Simulation summary

According to G0W0+BSE, Li8SnGeO8 (Amm2) (+3% shear strain between [010] and [001]) has an Eb^exc of the direct-exciton ground state of 1.050 eV, an energy of the first bright exciton of 5.040 eV, an onset energy of strong light absorption (abs. coeff. 10/μm) of 4.914 eV, a reflectivity at 589 nm of 7.849 % and a real refractive index (589 nm) of 1.778.

According to G0W0+BSE, tetragonal NaF₅ (sodium fluoride) (I4₁/amd, #141) (pressure: 10 GPa) (remark: doubtful: the k-mesh, or the interpolation on it, may be too coarse) has an Eb^exc of the direct-exciton ground state of 0.381 eV, an energy of the first bright exciton of 1.731 eV and an onset energy of strong light absorption (abs. coeff. 10/μm) of 1.557 eV.

At the HSE06+BSE level, monoclinic C₂H₃AgClN (P2₁/m, #11) (pressure: 1.5 GPa) shows an Eb^exc of the direct-exciton ground state of 1.152 eV, an energy of the first bright exciton of 3.305 eV and a n_BSE(589 nm) of 1.998.

According to HSE06+BSE, monoclinic Rb₃TaCO₈ (Cm, #8) has an Eb^exc of the direct-exciton ground state of 3.919 eV.